When a Si–vacancy defect pair (Si_Ga–V_Ga) in zinc-blende GaAs [No. 216] (charge 0, spin 1, about C1 symmetry, nucleus: As with 3 Ga at 2.43 to 2.46 Å, 3.66 Å from the atom with the most spin) is calculated with DD-PBE0 on HSE06 geometries (remark: the ground state is unsure; rough, as it's sensitive to the k-mesh), the ⁷⁵As nuclear quadrupole coupling constant is -37.3 MHz.